We ran DLPNO-CCSD(T)/CBS//B3LYP-D4 plus ωB97M-V/SMD solvation on the aqueous cleavage of the Si-C bond of Si(OH)3-CH=CH2 (a cluster model of a low-k film, as made or after a plasma) by F⁻ (explicit solvation by 3 further H2O, 1 mol dm⁻³ etchant, by an associative mechanism) (remark: this method missed its lab check; the change with temperature is unreliable) and found that its log10 of the Eyring rate constant per bond (s⁻¹) at 80 °C and 1 M etchant is -10.4.